formula, symmetry, case, method, remark, result
Cs2In2Sb2As, P21/c, -, PBEsol, -, volume 36.4 Å³/atom
Mg₃ZnSb₂N₆(001), P2₁, -, the study of adsorption in HSE06+D4 (starting from r²SCAN+rVV10's structures), -, adsorption energy of O by HSE06+D4 2.17 eV; adsorption energy of S by HSE06+D4 -0.23 eV; adsorption energy of O less that of S by HSE06+D4 2.40 eV
Nd₄O₅Te, P3̄m1, -, HSE06, without spin-orbit coupling, "least vertical distance from the electrons' band to the next, near its edge, in HSE06, up to 5 eV 0.35 eV"
ZnBeO₂, I4̄2d, -, "r²SCAN, without spin-orbit coupling, over all directions", -, mean electron mass 0.39 m_e
Pr₂NiSn₆(061), Cmmm, spin polarization neglected, r2SCAN, -, surface energy 0.87 J/m2
RhPt₂Cu, P4/mmm, -, r2SCAN, -, largest atomic moment 1.11 μB; magnetisation 0.38 T; size of the spin polarisation at Fermi level 8 %; lead of parallel spins over the best other order 24 meV per magnetic atom
Ba₂NiScGeO₃, P4/nmm, -, r²SCAN+rVV10, -, volume 17.6 Å³/atom
V6MoTc2, P-3m1, -, r2SCAN, -, energy of formation -0.28 eV/atom
RhSnCl₅, P2₁, In_Sn defect, "the study of a defect (r²SCAN+rVV10, against HSE06's band edges)", -, "defect's formation energy in mid-gap, under the growth that favours it 1.33 eV"
NaLuTe₂, R3̄m, -, r²SCAN+rVV10, -, bulk modulus 36 GPa
Hg₅Ga₆O₁₄, Cmc2₁, -, r2SCAN, -, volume 13.9 Å³/atom
PtZrO₄, P4̄2₁m, -, r2SCAN, -, density 8.14 g/cm³; energy above competing phases 83 meV/atom; cohesive energy 5.89 eV/atom
Ag₂CuGaS₄, I4̄2m, -, r2SCAN, -, bulk modulus 72 GPa
LiCrF₆, Pna2₁, -, r²SCAN+U+rVV10, -, density 3.07 g/cm³; energy above competing phases 34 meV/atom
Y3IrO6, R-3, -, r²SCAN+rVV10, -, net moment 0.00 μB/atom
Zr3Ni6Si2, Im-3m, -, "r²SCAN, from the Fermi surface", -, mean plasma frequency 2.28 eV